Calculated properties

Q: What does B3LYP-D4/C-PCM give for the second transition structure along the aqueous reaction pathway for F⁻-mediated In–N scission in InN modeled as an In(NH₂)₂(NH₃)-NHIn(NH₂)₂(NH₃) cluster (3 further explicit waters, etchant at 1 mol/L, a path on which the metal first binds the new group; at this point: In-N breaks)?
A: The d(In–N) for the bond to the leaving group is 2.952 Å and the modulus of the imaginary frequency ω_i is 132 1/cm.